MgPt₃O₈ (magnesium platinum oxide) in No. 166 by DFT-LDA → calculated band gap 0.00 eV